Computed values

| formula | symmetry | method | result |
|---|---|---|---|
| Tl3Bi2Cl9 | P321, No. 150 | r2SCAN+rVV10 | electron effective mass 0.81 m_0 |
| C4H9NO2S | P-1, No. 2 | r2SCAN+rVV10 | nitrogen electric field gradient (Vzz) 2.59 ×10²¹ V/m²; ηQ(N) 0.38; unsigned quadrupole coupling constant (QCC) of N 1.28 MHz; highest-frequency N NQR line 1.08 MHz; sulfur electric field gradient (Vzz) -23.1 ×10²¹ V/m²; ηQ(S) 0.68 |
| BaZnIn2Al | I-4m2, No. 119 | r2SCAN | occupation n_5p per In atom 2.8; DOS-weighted average of E − EF over occupied In 5p states -2.39 eV; occupation n_3p per Al atom 2.4; DOS-weighted average of E − EF over occupied Al 3p states -2.97 eV |
| Fr3K(TeO3)2 | P-3m1 | r2SCAN+rVV10 | average Bader volume per Fr atom 39.8 Å3; average Bader volume per K atom 19.1 Å3; average Bader volume per Te atom 26.6 Å3; average Bader volume per O atom 18.2 Å3 |
| LaNi2Si | R-3m, No. 166 | r2SCAN | ΔEf -0.7 eV/atom |
| Y2MgFe2 | P4/mbm, No. 127 | r2SCAN | plasma frequency ωp 2.93 eV; Fermi velocity vF (rms) 3.67 ×10⁵ m/s; interconnect figure of merit ρλ 24.2 ×10⁻¹⁶ Ω m²; ħω_p,min 2.89 eV; Drude plasma energy (maximum over directions) 3.01 eV; ρλ product along the best axis 21.4 ×10⁻¹⁶ Ω m² |
| Zn4In2Ga5 | P-1, No. 2 | r2SCAN | shortest Zn–Zn bond length 2.50 Å; shortest Ga–Ga bond length 2.54 Å; Zn–Ga nearest-neighbor distance 2.56 Å; In–Ga nearest-neighbor distance 2.85 Å |
| SrCu2Ge | P6_3/mmc, No. 194 | r2SCAN | lightness (L*) 76; CIELAB a* (+ red, − green) 6; colour coordinate b* 5; CIE 1976 a,b chroma 8 |
| Pt3In2Ga2 | C2/m | r2SCAN | C_abs/V of a small sphere in water (400–700 nm) 18 μm²/μm³; C_abs/V of a small sphere in water (700–1350 nm) 5.7 μm²/μm³ |
| La2YPt3Ge4 | P-4m2, No. 115 | r2SCAN | lightness (L*) 74; CIELAB a* (+ red, − green) 3; colour coordinate b* 1; CIE 1976 a,b chroma 3 |
| Sc8Si3Te4S | R-3m, No. 166 | r2SCAN | DOS at EF with SOC 0.33 per eV per atom |
| SrMnF6 | R-3m | r2SCAN+U | bandgap pressure coefficient αP 1.7 meV/GPa; computed V(dE_g/dV) -0.12 eV; computed logarithmic volume derivative of the minimum direct bandgap -0.42 eV; d(log moment)/d(log volume) 0.08; hydrostatic bulk modulus 67.5 GPa |